Calculated properties

r²SCAN predicts that Bi<sub>3</sub>(TeO<sub>6</sub>)(BO<sub>3</sub>) (space group P6<sub>3</sub>) has a strongest IR peak position of 1280 cm^-1, an IR intensity of the most intense mode of 2983 km/mol, a summed IR intensity ΣI_IR of 13956 km/mol and an ω<sub>LO</sub>,max of 1315 cm^-1.
r2SCAN+U and HSE06 predicts that CaCo<sub>3</sub>(CO<sub>3</sub>)<sub>4</sub> (space group P1) has a strongest IR peak position of 1412 cm^-1, an IR intensity of the most intense mode of 5070 km/mol, a summed IR intensity ΣI_IR of 16321 km/mol and an ω<sub>LO</sub>,max of 1607 cm^-1.
r²SCAN predicts that Ca7NbSi2N9 (space group P21/m) has a strongest IR peak position of 736 cm^-1, an IR intensity of the most intense mode of 1621 km/mol, a summed IR intensity ΣI_IR of 21544 km/mol and an ω<sub>LO</sub>,max of 909 cm^-1.
r²SCAN gives SrGa<sub>4</sub>O<sub>7</sub> (space group Pmn2<sub>1</sub>) a strongest IR peak position of 714 cm^-1, an IR intensity of the most intense mode of 829 km/mol, a summed IR intensity ΣI_IR of 6321 km/mol and an ω<sub>LO</sub>,max of 792 cm^-1.
r2SCAN and HSE06 gives Ag<sub>2</sub>CuMgF<sub>6</sub> (space group P2<sub>1</sub>/c) a strongest IR peak position of 513 cm^-1, an IR intensity of the most intense mode of 329 km/mol, a summed IR intensity ΣI_IR of 2265 km/mol and an ω<sub>LO</sub>,max of 581 cm^-1.
r²SCAN predicts that Ca<sub>2</sub>ZrTiSi<sub>2</sub>O<sub>10</sub> (space group P-1) has a strongest IR peak position of 475 cm^-1, an IR intensity of the most intense mode of 2452 km/mol, a summed IR intensity ΣI_IR of 18996 km/mol and an ω<sub>LO</sub>,max of 1029 cm^-1.
r2SCAN+rVV10 and r2SCAN predicts that LiSrSb (space group Pnma) has a strongest IR peak position of 121 cm^-1, an IR intensity of the most intense mode of 131 km/mol, a summed IR intensity ΣI_IR of 740 km/mol and an ω<sub>LO</sub>,max of 349 cm^-1.
r2SCAN+U+rVV10 and HSE06 gives iron diiodide (FeI<sub>2</sub>) (space group C2/m) a strongest IR peak position of 128 cm^-1, an IR intensity of the most intense mode of 157 km/mol, a summed IR intensity ΣI_IR of 334 km/mol and an ω<sub>LO</sub>,max of 204 cm^-1.
r²SCAN predicts that Li<sub>4</sub>TaNb<sub>3</sub>O<sub>12</sub> (space group R3) has a strongest IR peak position of 577 cm^-1, an IR intensity of the most intense mode of 8322 km/mol, a summed IR intensity ΣI_IR of 30554 km/mol and an ω<sub>LO</sub>,max of 898 cm^-1.
r2SCAN+U and HSE06 gives Cs<sub>2</sub>NaMnF<sub>6</sub> (space group I4/mmm) a strongest IR peak position of 526 cm^-1, an IR intensity of the most intense mode of 787 km/mol, a summed IR intensity ΣI_IR of 2004 km/mol and an ω<sub>LO</sub>,max of 579 cm^-1.
r2SCAN+rVV10 and r2SCAN gives Ag<sub>2</sub>MgGeTe<sub>4</sub> (space group I-42m) a strongest IR peak position of 228 cm^-1, an IR intensity of the most intense mode of 410 km/mol, a summed IR intensity ΣI_IR of 1154 km/mol and an ω<sub>LO</sub>,max of 260 cm^-1.
PBEsol+U gives CuFeP<sub>2</sub>O<sub>7</sub> (space group P1) a strongest IR peak position of 1009 cm^-1, an IR intensity of the most intense mode of 2352 km/mol, a summed IR intensity ΣI_IR of 11463 km/mol and an ω<sub>LO</sub>,max of 1186 cm^-1.
r²SCAN predicts that Rb<sub>7</sub>Au<sub>5</sub>O<sub>2</sub> (space group Immm) has a strongest IR peak position of 524 cm^-1, an IR intensity of the most intense mode of 1065 km/mol, a summed IR intensity ΣI_IR of 2141 km/mol and an ω<sub>LO</sub>,max of 553 cm^-1.
r2SCAN+rVV10 and r2SCAN predicts that SrCaMgP<sub>2</sub> (space group Cmc2<sub>1</sub>) has a strongest IR peak position of 234 cm^-1, an IR intensity of the most intense mode of 551 km/mol, a summed IR intensity ΣI_IR of 2641 km/mol and an ω<sub>LO</sub>,max of 394 cm^-1.
r2SCAN+U and HSE06 predicts that Y<sub>2</sub>CrSbO<sub>7</sub> (space group Imma) has a strongest IR peak position of 413 cm^-1, an IR intensity of the most intense mode of 1672 km/mol, a summed IR intensity ΣI_IR of 9066 km/mol and an ω<sub>LO</sub>,max of 784 cm^-1.
r2SCAN+U and HSE06 gives nickel(II) metavanadate (NiV<sub>2</sub>O<sub>6</sub>) (space group C2/m) a strongest IR peak position of 552 cm^-1, an IR intensity of the most intense mode of 4824 km/mol, a summed IR intensity ΣI_IR of 11006 km/mol and an ω<sub>LO</sub>,max of 1004 cm^-1.